First-principles data

PBE gives YSc2N3 (P21/m) a crystal density of 4.845 g/cm3, a mean nearest-neighbour (NN) spacing of 2.270 Å, a unit cell dimension a of 5.712 Å, a unit cell dimension b of 3.290 Å, a c lattice constant of 8.054 Å and a lattice parameter β (conventional cell) of 90.00 deg.
PBE predicts that thortveitite-type Mg2As2O7 has a wavenumber of the lowest-lying optical phonon at the Brillouin zone centre (negative if imaginary) of -102.8 1/cm.